DFT results

compound & space group & case & functional & remark & result \\
\hline
gas-phase reaction Hf(CH3O)3Cp + SiF(OH)(OSiH3)2 → Hf(OSiF(OSiH3)2)(CH3O)2Cp + CH3OH & - & second reactant: a molecular model of a silanol beside a fluoride; surface modeled: silica & transition-state theory with Eckart tunneling on PBE0-D3(BJ)//ωB97X-D3(BJ) & not checked against measurements; overstated, as the saddle lies below the reactants & log10 of the rate constant in cm³ molecule⁻¹ s⁻¹ (100 °C, high-pressure limit) -13.2; log10 of the rate constant in cm³ molecule⁻¹ s⁻¹ (200 °C, high-pressure limit) -14.4; log10 of the rate constant in cm³ molecule⁻¹ s⁻¹ (300 °C, high-pressure limit) -15.1; log10 of the rate constant in cm³ molecule⁻¹ s⁻¹ (400 °C, high-pressure limit) -15.5 \\
non-crystalline InGaZnO4 & - & Zn atom (bonded to 5 O; 2.64 Å from the defect) at interstitial H (charge +1; as a hydroxyl; nearest metals Ga at 2.3 Å, Zn at 2.4 Å, Zn at 2.6 Å, In at 2.8 Å and In at 2.8 Å) & r²SCAN & not checked against measurements; a learned potential made the glass; includes a lasting rearrangement of the glass; without the cell's charged background, about 0.2 eV higher per unit of positive charge; with the core hole its sign may differ & initial-state Zn 1s binding-energy shift (relative to its element's mean in the defect-free film) 0.01 eV; initial-state Zn 1s binding-energy shift (relative to the same atom without the defect) -0.25 eV \\
Al & Fm-3m, cubic & randomly distributed O interstitials, 12.0 per 100 lattice sites & LDA on PBEsol geometries & - & density of states at the Fermi level 0.36 states/(eV atom) \\
YPdZn & Pnma & r2SCAN structure, axes b < a < c & r2SCAN with spin–orbit coupling & - & mean Fermi velocity 5.40 ×10⁵ m/s \\
gas-phase dissociative ionization e⁻ + nBuSH → nPr + CH2SH⁺ + 2 e⁻ & - & parent molecule: 1-butanethiol & r2SCAN-D4//ωB97X-D3(BJ) & not checked against measurements & thermochemical threshold energy at 0 K 10.83 eV \\
clean monoclinic HfO2(-111) surface & - & surface Hf atom (bonded to 6 O and H, and to C of the adsorbate; 1.5 Å below the adsorbate-free surface's top heavy atom) beside intact adsorbed Hf(NEtMe)4, coverage 0.76 per nm² & r2SCAN ΔSCF on r2SCAN+rVV10 geometries & its lab check passed, but had no case like this; its calibration, in a metal, may not carry over; less sure for a transition metal in a compound & core-level Hf 4f7/2 binding energy (from the vacuum level of the adsorbate-free surface, calibrated to one measured line) 21.54 eV \\
adsorbate-free Mo(110) & - & surface Mo atom (bonded to 10 Mo, and to Cl of the adsorbate; level with the adsorbate-free surface's top heavy atom; one of 7 alike) beside reacted Si2Cl6 (split into 2 × ClSi (on Mo) and 4 × Cl (on Mo)), coverage 0.89 per nm² & RPBE ΔSCF on r2SCAN+rVV10 geometries & its lab check passed, but had no case like this; other products may be lower & core-level Mo 3d5/2 binding energy (from the Fermi level, calibrated to one measured line) 227.72 eV; core-level Mo 3d5/2 binding-energy shift (relative to the substrate's own line) -0.18 eV \\
decomposition step of surface-bound cyclic C(CH2CH3)CH2CH2CH2CH2 to cyclic C(CH2CH3)CH2CH2CH2CH plus adsorbed H on Al/Ir-terminated IrAl(110) & - & - & harmonic transition-state theory on RPBE//rev-vdW-DF2 & - & log10 of the forward rate constant in s⁻¹ (200 °C) 7.9; log10 of the forward rate constant in s⁻¹ (300 °C) 8.8; log10 of the forward rate constant in s⁻¹ (400 °C) 9.5; log10 of the backward rate constant in s⁻¹ (300 °C, per site at unit coverages) 1.3 \\
gas-phase electron–BiI2 collision process yielding the BiI⁺ fragment ion, a neutral I atom and 2 free electrons & - & - & CCSD(T)//ωB97X-D3(BJ) & not checked against measurements & thermochemical threshold energy at 0 K 9.34 eV \\
bilayer of α-In2Se3 (fourfold side up) on α-In2Se3 (fourfold side down) in AbBcA BcAaB stacking & - & sites lettered from the bottom, anions in capitals & rev-vdW-DF2 & not checked against measurements; sensitive to the choice of valence shells & interlayer spacing between the facing atomic planes 2.825 Å \\
amorphous Al2O3 with 7.2×10¹⁴ OH/cm² & - & reaction butanal → C4H7O* + H* (as an enolate), 1.11 nm² cell, gas at 10 Pa & transition-state theory on ωB97M-V//r2SCAN+rVV10 & r2SCAN+rVV10 missed its lab check on sticking probabilities; a by-product's leaving isn't counted; includes a surface proton's move; one patch of a glass that a learned potential made; the product can fall back, so it assumes a further step that takes 1 s; the slab has a lower form; with estimated vibrations & log10 of the net rate per site in s⁻¹, ignoring competing reactions (150 °C) -10.7; log10 of the net rate per site in s⁻¹, ignoring competing reactions (250 °C) -11.4; log10 of the net rate per site in s⁻¹, ignoring competing reactions (350 °C) -11.9; log10 of the net rate per site in s⁻¹, ignoring competing reactions (450 °C) -12.3 \\
cation–anion co-doped tetragonal ZrO2 (P42/nmc) with Al on 12.5% of cation sites and F on 6.25% of anion sites & - & stress-free, one quasi-random Zr28Al4O60F4 cell & r2SCAN+rVV10 & the tetragonal cell is distorted, and is tetragonal only on average & mean Born effective charge of Al 3.32 e; mean Born effective charge of Zr 5.29 e; mean Born effective charge of O -2.59 e; mean Born effective charge of F -1.49 e \\
SiH adsorbate on the Si termination of hexagonal MoSi2(10-11) & - & - & rev-vdW-DF2 & this method missed its lab check & formation energy (against SiH4(g) and H2(g)) -0.89 eV \\
Ni(acac)2 adsorbed on Si-terminated NiSi2(111) & - & acac: acetylacetonate & r2SCAN+rVV10//rev-vdW-DF2 & the same calculation in rev-vdW-DF2 missed its lab check & adsorption energy (negative if bound) -2.41 eV; formation energy (against Ni(s), CH4(g), H2O(g) and H2(g)) 10.00 eV \\
the gas-phase dissociative electron attachment e⁻ + AsH2(vinyl) → AsH2 + C2H3⁻ & - & - & ωB97M-V//ωB97X-D3(BJ) & not checked against measurements & thermochemical threshold energy at 0 K 2.32 eV \\
gaseous AlCl(SMe) & - & name: chloro(methanethiolato)aluminium & B2GP-PLYP-D3(BJ)//ωB97X-D3(BJ) & not checked against measurements & vertical ionization energy 8.13 eV; adiabatic ionization energy 7.21 eV; vertical electron affinity 1.47 eV; adiabatic electron affinity 2.00 eV; anion vertical detachment energy 2.41 eV \\
β-Si3N4 & - & interstitial N (N_i), net spin 1 μB at charge -2 and 0 μB at charge -3, in a metastable form at charge -2 & r²SCAN & one charge is never the lowest (negative U); an unsure charge correction; such energies were too low in their lab check & vertical emission energy if radiative (electron capture at charge -2) 2.62 eV; vertical photoionization energy (hole release from charge -2) 2.37 eV \\
aqueous cleavage of the Sn-O bond of Sn(CH3)(OH)2-OSn(OH)2CH3 (a cluster model of a tin-oxo resist) by two HF & - & 3 further explicit waters, etchant at 1 mol/L, its parts already together, a path on which the metal first binds the new group & ωB97M-V/SMD//B3LYP-D4 & this method missed its lab check; in ωB97M-V/SMD it lies below a neighboring minimum, so is no barrier from that side; includes the metal's uptake of water; the metal may hold too few waters; forms with a further bridge, which can be much lower, were left out & Gibbs energy of the second transition state relative to the separated reactants (2 H transfers, 25 °C) -26.4 kJ/mol \\
phosphosilicate glass (P/Si molar ratio 0.125, simulated as Si32P4O74) & - & one H2 molecule, at one cell's bottleneck, in a ring of 7 Si, 1 P and 8 O atoms, centred 2.16 Å from the nearest atom of the undisturbed glass, closest contact H to O 2.18 Å & r2SCAN on r2SCAN+rVV10 geometries & not checked against measurements; the glass is a bond-switching model & barrier to permeation (highest point of the easiest path through the glass, relative to the free gas) 0.44 eV; barrier to diffusion (highest point of the easiest path through the glass, relative to the lowest site) 0.48 eV \\
amorphous In-Ga-Zn-O (In:Ga:Zn = 3:1:2) & - & Ga atom (bonded to 4 O at 1.80 to 1.89 Å), defect-free, quenched sample 7 & r²SCAN & such values missed their lab check; a learned potential made the glass & quadrupole coupling C_Q of ⁷¹Ga 5.5 MHz; field-gradient asymmetry η 0.68 \\
amorphous In-Ga oxide (In:Ga = 1:1) & - & O atom (bonded to 1 In and 3 Ga at 1.88 to 2.27 Å), defect-free, quenched sample 2 & r²SCAN & such values missed their lab check; a learned potential made the glass & quadrupole coupling C_Q of ¹⁷O -2.81 MHz; field-gradient asymmetry η 0.25 \\
AlH(CH3)2* → Al(CH3)2* + H* on Al/Ni-terminated NiAl(110) with 8.5 preadsorbed CO per nm² & - & 0.94 nm² cell & r2SCAN+rVV10//rev-vdW-DF2 & this method puts whole depositions too far uphill; the products may have a lower form, or attract & reaction energy (each species adsorbed separately) -0.24 eV \\
production of OH⁻ plus TaCl3 by dissociative attachment of a free electron to vapor-phase TaCl3(OH) & - & - & PBE0-D3(BJ)//ωB97X-D3(BJ) & not checked against measurements; a ground state's spin is unsure & thermochemical threshold energy at 0 K 3.27 eV \\
clean TiN(100) surface & - & reaction [C4H4N]* + Ru(EtCp)2 → EtCp* + [C4H4N]Ru(EtCp)* (Ru(EtCp)2 = bis(ethylcyclopentadienyl)ruthenium) at a full inhibitor layer of pyrrole (bound by pyrrole → C4H4N* + ½ H2; 3.9 per nm²), 1.78 nm² cell & optB88-vdW//r2SCAN+rVV10 & not checked against measurements; from a constrained structure, not a true saddle; the constraint may raise the top & transition-state energy (relative to the separated reactants) 1.71 eV; activation barrier (from the adsorbed state) 2.48 eV \\